First-principles data

Compound	Space group	Case	Method	Remark	Result
TiAg<sub>2</sub>	P6/mmm	-	EAM (force field)	-	C44 16.19 GPa; ν<sub>VRH</sub> 0.376; longitudinal sound speed in the polycrystalline material 4.388 km/s; S-wave velocity of the polycrystalline material 1.957 km/s; elastic-constant Debye temperature T<sub>D</sub> 251.9 K
RbVI<sub>3</sub>	P6<sub>3</sub>/mmc	-	GGA-PBEsol	not the ground state	E<sub>form</sub> -1.0 eV per atom
lithium hexafluorotitanate	Fm-3m	-	HSE06 hybrid DFT	-	computed band gap E<sub>g</sub> 7.2 eV
Cs<sub>2</sub>NaZnF<sub>6</sub>	Fm-3m	-	r2SCAN meta-GGA	doubtful: the average over energy may be far from the value at the Fermi level itself, and can even change the other way	density of states within about 0.2 eV of the Fermi energy 0.909 states/eV per atom
CsRb<sub>2</sub>BiF<sub>6</sub>	R3	-	HSE06 hybrid DFT	-	atomic volume 24 Å3/atom
Ta<sub>2</sub>NbRu<sub>2</sub>Cu	P4mm	-	optB88-vdW	-	density of states within about 0.2 eV of the Fermi energy 0.775 states/eV per atom
B19 MoRh	-	uniaxially strained by +2.4% along [010], zero transverse strain	PET-OMAD-S (machine-learned potential)	-	strain energy E<sub>s</sub> 10.54 meV/atom; longitudinal stress in uniaxial tension (+) or compression (−) 10.14 GPa
CoRh2In	Fm-3m	-	GGA-PBEsol	-	C12 187.6 GPa; C44 86.08 GPa; largest atomic spin magnetic moment 2.023 μ_B; ν<sub>VRH</sub> 0.387; longitudinal sound speed in the polycrystalline material 4.933 km/s; S-wave velocity of the polycrystalline material 2.115 km/s
In5N4Sb	I-4	-	GGA-PBEsol	-	E<sub>form</sub> 0.2 eV per atom
Zn<sub>6</sub>S<sub>5</sub>Te	Cm	-	Stillinger-Weber (force field)	-	atomic volume 21 Å3/atom
ZnHfPtPd	F-43m	-	SevenNet-l3i5 (machine-learned potential)	-	E<sub>form</sub> -0.8 eV per atom
NaAlPb<sub>2</sub>O<sub>6</sub>	R3	-	r2SCAN meta-GGA	-	E<sub>form</sub> -1.7 eV per atom
Pd<sub>3</sub>Ge	Pm-3m	fixed Pd<sub>3</sub>Sn cell	HISS	-	computed band gap E<sub>g</sub> 0.0 eV
SrInO<sub>6</sub>I	P312	-	B3LYP	-	computed smallest direct gap 4.242 eV; VRH shear modulus G 41.04 GPa; Young's modulus (Voigt–Reuss–Hill average) 106.1 GPa; C11 191.4 GPa; C12 95.06 GPa; C13 43.58 GPa
Pb<sub>4</sub>SeTe<sub>3</sub>	P4/mmm	-	r2SCAN meta-GGA	-	atomic volume 34 Å3/atom
ScInAlN3	P3m1	at 2 GPa	GGA-PBEsol	-	atomic volume 11 Å3/atom
GdCuOSe	P4/nmm	-	GGA-PBEsol	-	lowest Γ-point phonon frequency excluding acoustic modes (imaginary reported as negative) 60.12 1/cm
InGa<sub>2</sub>AlP<sub>4</sub>	I-4	-	GGA-PBEsol	-	static dielectric constant 12
TiV<sub>3</sub>	P4/mmm	-	GGA-PBEsol	-	directionally averaged resistivity–mean free path product 3.718 10⁻¹⁶ Ω m²; ρ<sub>0λ</sub> within the basal plane 3.786 10⁻¹⁶ Ω m²; ρλ along the c-axis 3.589 10⁻¹⁶ Ω m²; ν<sub>VRH</sub> 0.413; longitudinal sound speed in the polycrystalline material 5.918 km/s; S-wave velocity of the polycrystalline material 2.274 km/s
Cd<sub>3</sub>ZnSTe<sub>3</sub>	R3m	+3% (11-20) biaxial strain	r2SCAN meta-GGA	-	lowest Γ-point phonon frequency excluding acoustic modes (imaginary reported as negative) 26.44 1/cm
W<sub>2</sub>TaMo<sub>3</sub>	Cmm2	-	r2SCAN+SOC	-	E<sub>form</sub> 0.0 eV per atom
K<sub>5</sub>AuIBr<sub>3</sub>	Cm	-	PET-OMAD-S (machine-learned potential)	-	E<sub>form</sub> -1.4 eV per atom
Rh<sub>2</sub>In<sub>2</sub>Sn	P-3m1	-1.5% (0001) biaxial strain	SevenNet-l3i5 (machine-learned potential)	-	strain energy E<sub>s</sub> 3.770 meV/atom; average in-plane normal stress (+ tensile, − compressive) -1.994 GPa
SrCaNBr	P63mc	-	v2-sregTM	-	average electron effective mass 0.74 m_0
CsKBe<sub>2</sub>Br<sub>6</sub>	Cm	-	r2SCAN meta-GGA	-	atomic volume 32 Å3/atom
GdRhH<sub>6</sub>	R-3m	-	HSE06 hybrid DFT	without LO-TO splitting	maximum zone-center phonon frequency (no LO-TO splitting) 2066 1/cm
AlIn<sub>2</sub>GaTe<sub>2</sub>SeS	Cm	-	OFR2	-	hole effective mass (harmonic mean over directions) 0.381 m_0
ZrSnO4	I-4m2	-	DFT-LDA	-	atomic volume 14 Å3/atom
Ti4NiPd	Cmmm	-	GGA-PBEsol	-	density of states within about 0.2 eV of the Fermi energy 0.668 states/eV per atom; VRH shear modulus G 66.65 GPa; Young's modulus (Voigt–Reuss–Hill average) 174.9 GPa; ν<sub>VRH</sub> 0.312; longitudinal sound speed in the polycrystalline material 6.063 km/s; S-wave velocity of the polycrystalline material 3.170 km/s
Cu<sub>3</sub>AsTe<sub>4</sub>	P-43m	external pressure of 0.5 GPa	PBEsol+D3(BJ)	-	computed band gap E<sub>g</sub> 0.0 eV
GaAlSe<sub>3</sub>	R32	-	GGA-PBEsol	doubtful: the gap is so narrow that the bands may be crossed or inverted	computed smallest direct gap 0.223 eV
TiNbCo<sub>4</sub>Al<sub>2</sub>	Pmm2	-	GGA-PBEsol	-	E<sub>form</sub> -0.3 eV per atom